Calculated properties

Compound & Symmetry & Method & Absorption of a small sphere in water (400 to 700 nm) [μm²/μm³] & Absorption of a small sphere in water (700 to 1350 nm) [μm²/μm³] \\
\hline
La3Pt2Ag2Ge4 & Immm, no. 71 & DFT (r2SCAN) & 17 & 7.7 \\
Sr2CaSn8 & C2/m, no. 12 & DFT (r2SCAN) & 12 & 4.8 \\
LaAuGa2 & Cmcm, no. 63 & DFT (r2SCAN) & 13 & 3.8 \\
Nb14SnSb & Cmmm, no. 65 & DFT (r2SCAN) & 12 & 3.6 \\
YbCuPb & P63/mmc & DFT (r2SCAN) & 21 & 6.6 \\
fcc hafnium & - & DFT (r2SCAN) & 20 & 5.2 \\
Ba2Au3InGe4 & P-4m2, no. 115 & DFT (r2SCAN) & 16 & 7.2 \\
Y4Pd15Bi & P4/mmm & DFT (r2SCAN) & 10 & 5.9 \\